- CaLaZn (110) surface (space group I4mm), 10.2 Å thick layer: r2SCAN+SOC (remark: doubtful: it includes the strain energy of another functional's geometry) surface energy per unit area 0.72 J/m^2
- Cs2SeF4Cl2 (space group I4/m), substitutional S impurity at the Cl site (S_Cl), substitution level 1/8: PBE0 (remark: doubtful) computed max. energy gap near EF 2.370 eV
- Hf6CN2 (11-20) surface (space group P-31m), 8.3 Å thick layer: vdW-DF3-opt2 workfunction 3.69 eV
- Sr4Sb2N (space group I4/mmm), (100) surface, 5.0 Å film: HSE06 workfunction 3.60 eV
- Fe6Co2Pd3Ni (space group P4mm), substitutional Cr impurity at the Fe site (Cr_Fe) (site 3 of 6), 16.7% Cr substitution: PBEsol+DMFT largest local d moment surviving at long times in the paramagnet 2.629 μ_B, max. d-shell μ_inst 2.820 μ_B
- ScHfZr2N (space group P2/m), Sn substituting for Zr, 1 in 12: HISS density of states within about 0.4 eV of the Fermi energy 0.595 states/eV per atom
- CsCoF3 (space group P63/mmc), (11-20) surface, 9.3 Å film: HSE06 net spin moment 0.60 μ_B/atom
- NaFeO2 (space group Pc), substitutional Mn impurity at the Fe site (Mn_Fe), substitution level 1/8: HSE06 computed max. energy gap near EF 2.638 eV, computed energy of the lowest unoccupied state relative to the highest occupied state 2.638 eV, net spin magnetic moment per cell 1 μ_B, max. atomic spin moment ms 3.895 μ_B
- CuZn2Al (100) surface (space group Pmmn), 8.6 Å thick layer: HISS computed band gap 0.00 eV
- HfNiAuAl (10-10) surface (space group P-3m1), 3.7 Å thick layer: HISS (remark: doubtful: it includes the strain energy of another functional's geometry) surface energy per unit area 2.33 J/m^2
- HfNi4Al3 (space group P4/mmm), neutral Hf vacancy (V_Hf), 32-atom supercell: r2SCAN mean outward displacement of first-shell atoms from the defect site -0.014 Å, displacement d_max of the most displaced host atom 0.095 Å
- Hf2ZrTaS8 (space group Cm), substitutional Se impurity at the S site (Se_S) (site 6 of 8), substitution level 1/16: r2SCAN+D3(BJ) energy of substitution 0.49 eV